{"compound": "TiNi2Ga", "space_group": "P4/mmm", "system": "+1.6% biaxial strain in the (001) plane, other dimensions held", "method": "optB86b-vdW", "average DOS within approximately ±0.2 eV of the Fermi level [states/eV per atom]": 0.836, "⟨vF⟩ [10⁵ m/s]": 2.474}
{"compound": "UCoP2", "space_group": "P4/nmm", "system": "uniaxial strain ε = +1% along [001]", "method": "LDA", "average DOS within approximately ±0.2 eV of the Fermi level [states/eV per atom]": 1.729, "spin polarization near EF [%]": 34.55, "largest local magnetic moment (spin contribution) [μ_B]": 0.614}
{"compound": "Al5N3PAs", "space_group": "Imm2", "system": "-1% (010) biaxial strain", "method": "OFR2", "average DOS within approximately ±0.2 eV of the Fermi level [states/eV per atom]": 0.027}
{"compound": "In3Al2N2As3", "space_group": "R3m", "system": "+2.4% biaxial strain in the (0001) plane", "method": "HSE06", "average DOS within approximately ±0.2 eV of the Fermi level [states/eV per atom]": 0.044}
{"compound": "Sr2AuZn", "space_group": "P2_1/m", "system": "-0.75% (001) biaxial strain", "method": "PBEsol", "average DOS within approximately ±0.2 eV of the Fermi level [states/eV per atom]": 0.647, "E(ε) − E(0) [meV per atom]": 0.433, "mean in-plane stress (negative in compression) [GPa]": -0.327}
{"compound": "titanium(II) selenide", "space_group": "Pnma", "system": "-3.6% (001) biaxial strain", "method": "LDA", "average DOS within approximately ±0.2 eV of the Fermi level [states/eV per atom]": 0.507, "E(ε) − E(0) [meV per atom]": 25.93, "mean in-plane stress (negative in compression) [GPa]": -7.027}
{"compound": "LaCoGe", "space_group": "P4/nmm", "method": "HSE06", "average DOS within approximately ±0.2 eV of the Fermi level [states/eV per atom]": 0.351, "spin polarization near EF [%]": -3.75, "largest local magnetic moment (spin contribution) [μ_B]": 1.827}
{"compound": "MgLuCu2", "space_group": "Cmcm", "method": "PBEsol", "average DOS within approximately ±0.2 eV of the Fermi level [states/eV per atom]": 0.511, "E − E(Fm-3m) [meV per atom]": 51.21}
{"compound": "Y4BiS3", "space_group": "I4/mmm", "method": "r2SCAN", "average DOS within approximately ±0.2 eV of the Fermi level [states/eV per atom]": 0.422, "G_VRH [GPa]": 42.85, "VRH Young's modulus [GPa]": 109.6, "stiffness matrix element C11 [GPa]": 195.0, "stiffness matrix element C12 [GPa]": 23.31, "stiffness matrix element C13 [GPa]": 23.72}
{"compound": "HfGa2", "space_group": "Cmcm", "method": "PBEsol", "remark": "doubtful", "average DOS within approximately ±0.2 eV of the Fermi level [states/eV per atom]": 0.526}
{"compound": "HfTiCoSi2", "space_group": "I-4m2", "method": "PBEsol", "average DOS within approximately ±0.2 eV of the Fermi level [states/eV per atom]": 0.977, "spin polarization near EF [%]": 31.70, "largest local magnetic moment (spin contribution) [μ_B]": 0.576, "spin-orbit-induced magnetic anisotropy energy (positive for an easy axis) [meV per atom]": 0.014, "magnetocrystalline anisotropy constant K (K > 0 for an easy axis) [MJ/m³]": 0.147, "orbital moment of the most magnetic element [μ_B]": 0.025}
{"compound": "Sc2TiInO6", "space_group": "R3", "method": "r2SCAN", "average DOS within approximately ±0.2 eV of the Fermi level [states/eV per atom]": 0.353, "spin polarization near EF [%]": 100, "largest local magnetic moment (spin contribution) [μ_B]": 0.784}